crystal  space group  case  functional  remark  result
CuBe2InSe4  I-42m  wavelength: 470, thickness: 400, diameter: 20, bias: 0.8, gap: HSE06, bands: semilocal  a photodiode's simulation (drift-diffusion, with HSE06's gap and AMSET on r2SCAN's bands)  -  photodetector bandwidth 31.92 GHz; quantum efficiency under 470 nm illumination 75 %; η × f_3dB 23.89 GHz; J_sat 7013.0 A/cm²
HgGeSe₃  P222₁, #17  wavelength: 980, thickness: 1500, diameter: 20, bias: 2, gap: HSE06, bands: hse06, shift: -0.5  a photodiode's simulation (drift-diffusion from r2SCAN+rVV10 and HSE06, with an input set by hand)  with an input set by hand  photodetector bandwidth 4.41 GHz; quantum efficiency under 980 nm illumination 100 %; η × f_3dB 4.40 GHz; J_sat 437.4 A/cm²